Simulation summary

r2SCAN-D4//rev-vdW-DF2 predicts that solid Mo(C5H4tBu)2(S2) (molecular solid, P21/c, 4 f.u. per primitive cell) (remark: the same calculation in rev-vdW-DF2 missed its lab check on differences between like compounds) has a vibrationless sublimation energy Δ_subE at 0 K of 129.5 kJ/mol, a latent heat of sublimation at 298 K, estimated by subtracting 2RT from the static energy of 124.5 kJ/mol and a van der Waals (D4) contribution to the static-lattice sublimation energy of 77.9 kJ/mol. DFT-HSE06 gives a Pt-for-C substitution in 3C-SiC [F4̄3m, no. 216] (remark: a charge may not be stable) a ZPL for capture of a valence-band hole (initial charge state +1) of 1.82 eV, a reorganization energy for hole capture by the q = +1 defect of 0.39 eV, a ⟨ħω⟩ (h⁺ capture, initial q = +1) of 56 meV, a classical barrier for nonradiative hole capture in charge state +1 of 1.31 eV, an emission peak energy for radiative hole capture in charge state +1 of 1.43 eV and an emission FWHM at 300 K for hole capture in charge state +1 of 0.39 eV. DFT-r2SCAN gives F-43m SiGe containing 3.7×10²⁰ cm⁻³ of P_Ge defects (1.56% of Ge sites) (chemically ordered alloy, periodic neutral impurities, r2SCAN lattice of the undoped host, spin-orbit coupling neglected) (remark: not checked against measurements) an E_F relative to the CB edge (undoped host, rigid bands, equal number of added electrons) of 0.150 eV and a rigid-band density of states at the Fermi level of the undoped host at the same electron concentration of 3.7e+21 per eV per cm³. DFT-r2SCAN gives the Al vacancy at the threading mixed (a+c) dislocation in hexagonal AlN [P6₃mc, no. 186] (Burgers vector b = 1/3⟨11-23⟩, ξ ∥ [0001], glide plane (11̄00), most stable core structure found, defect spacing of 10.0 Å along the dislocation line) a distance from the dislocation core center to the most stable site, q = -1 of 4.1 Å and a ΔV/V (Voronoi) of its most favorable site in the clean core (q = -1) of 6.3 %.